Computed values

Crystal; System; Functional; Remark; Work function of the uncoated surface [eV]
bare Cu(111); ordered monolayer of the phosphonic acid C6H7O3P (R-PO(OH)2 → RPO3* + H2, R = phenyl), 5.21 molecules per nm², 2 per cell; rev-vdW-DF2; not checked against measurements; 5.07